Simulation summary

When LaCoSi3 [I4mm, No. 107] (r2SCAN structure) is calculated with LAK + Boltzmann transport with a constant mean free path (remark: the same calculation in r2SCAN missed its lab check), the ordinary RH (B ∥ a, B → 0, 295 K) is 1.24 ×10⁻¹⁰ m³/C, the RH (ordinary, B → 0, B ∥ c, T = 295 K, negative if electron-like) is 0.380 ×10⁻¹⁰ m³/C and the direction-averaged ordinary low-field Hall coefficient RH at 295 K (negative for electrons) is 0.952 ×10⁻¹⁰ m³/C.

We ran RPBE on r²SCAN geometries on nickel diffusing interstitially in Zr [P6_3/mmc, No. 194] (remark: the same calculation in r2SCAN missed its lab check) and found that its highest transition-state energy, with the substitutional dopant as the zero of energy is 0.54 eV.